Formula	Symmetry	System	Theory	Result
Pt8Ni(100) surface	#139	4.1 Å slab	GGA-PBEsol	specific surface energy 2.47 J m-2
InGa2AlSb4	#115	neutral indium-on-aluminum antisite (In_{Al}), 32-site supercell	r2SCAN50	calculated widest band gap in the vicinity of the Fermi level 2.723 eV; calculated energy gap between occupied and unoccupied states 2.723 eV